Calculated properties

Q: What does r²SCAN+D3(BJ) give for tetragonal Sc2Pt3CuSi4 (scandium platinum copper silicide) [P-4m2, No. 115]?
A: The density of states within about 0.4 eV of the Fermi level is 0.425 states/eV per atom.